At the r2SCAN meta-GGA level, thallium palladium sulfide (TlPd₂S₃) (#166) shows a formation energy per atom of -0.45 eV atom⁻¹.